Calculated properties

- gas-phase dissociative ionization e⁻ + HfCp2H2 → HfCp2H + H⁺ + 2 e⁻: PBE0-D3(BJ)//ωB97X-D3(BJ) (remark: not checked against measurements) thermodynamic threshold energy at 0 K 16.64 eV
- Si(100)-2×1 with both atoms of every dimer capped by a single H, reaction Si-H* + Si2Cl6 → Si-Si(SiCl3)Cl2* + HCl (ligand exchange on a hydrogen-ended surface; SiCl3 = trichlorosilyl), cell cross-section 1.18 nm² parallel to the surface: transition-state theory on rev-vdW-DF2//r2SCAN+rVV10 (remark: not checked against measurements) log10 k (s⁻¹) for barrier crossing from the adsorbed state, 300 °C -1.6, log10 k (s⁻¹) for barrier crossing from the adsorbed state, 400 °C 0.6
- reaction Mo(N(CH3)2)4* → Mo(CH3NCH2)(N(CH3)2)3* + H* on Si-terminated tetragonal MoSi2(112) precovered with 15.7 Si per nm², 1.65 nm² of surface per periodic cell: harmonic transition-state theory on optB88-vdW//rev-vdW-DF2 (remark: the same calculation in rev-vdW-DF2 missed its lab check on clean surfaces' barriers; the barrier may be too high, as the path starts above the reactants' lowest state; the layer rearranges into a lower form than its reference; the search may have missed a lower arrangement of the layer; the layer is metastable; may be too fast, as any rise to the separated fragments isn't counted) log10 of the reactive sticking coefficient at 300 °C 0.0
- surface reaction AlHCl2_ads → AlHCl_ads + Cl_ads on IrAl(110), Al/Ir termination: harmonic transition-state theory on r2SCAN+rVV10//rev-vdW-DF2 (remark: the same calculation in rev-vdW-DF2 missed its lab check on barriers) log10 of the reactive sticking coefficient at 300 °C 0.0
- Si vacancy near the SiO2/Si(001) interface (model 3), Si side of interface 2, depth 3.3 Å, site with 4 Si neighbors, E_F = E_VBM of Si, Si reference: HISS (remark: one site in one model; a nearby site is lower; a lower state of another sort isn't counted; the defect moves or rebonds away from this site; not checked against measurements) E_f (q = -2) 6.21 eV
- gas-phase reaction Al(CH3CH(CH3)O)(CH3)2 + Si(O)(OSiH3)3 → Al(CH3C(CH3)O)(CH3)2 + Si(OH)(OSiH3)3, second reactant: a molecular model of a non-bridging oxygen, which is an Si-O radical; surface modeled: silica: ωB97X-D3(BJ) Hirshfeld charge q(Al) in the first product 0.62 e, interatomic distance R(O-H) of the newly created bond in the second product 0.96 Å, Mayer bond order of the second product's new oxygen–hydrogen bond 0.93, partial atomic charge (Hirshfeld) of the reaction-center O in product 2 -0.31 e
- hydrogenated amorphous silicon carbide (SiC:H) with 42% H (modelled as Si40C44H60), reaction Si-CH3 + H2O → Si-OH + CH4 of one molecule with one Si-CH3 bond, at one 1.89 Å bond picked as typical, with the attacked Si bonded to 4 C, and the leaving C to 3 H and 1 Si at angles of 104°, 109° and 122° to the bond, in the product: r2SCAN+rVV10 (remark: the glass is a bond-switching model) interatomic distance from the attacked Si center to the O of the reacting molecule 1.67 Å
- m-HfO2 (111) slab in vacuum (P21/c, 5 cation layers), 1 O_ads (peroxide)/49 Å² on each face: one-shot HSE06 on r2SCAN+rVV10 orbitals and geometries (remark: not checked against measurements) E_surf (mean of both faces, relative to the crystal and free O2 at 0 K) 1.52 J m-2, E_rel w.r.t. monoclinic P21/c bulk and O2(g) at 0 K 460.7 meV per cation, ΔE_rxn for bare film + O2 → surface peroxide, per O added (negative if exothermic) 0.510 eV, ionization potential change ΔI compared with the bare slab (bulk valence band top to vacuum level, both faces averaged) 0.22 eV